Calculated properties

With DFT (PBEsol), we obtain for GeO (R$\bar{3}$m) (with the lattice vectors of NiO) a mean nearest-neighbor separation of 2.060 Å and an average of the 6 shortest interatomic distances from the Ge site of 2.060 Å.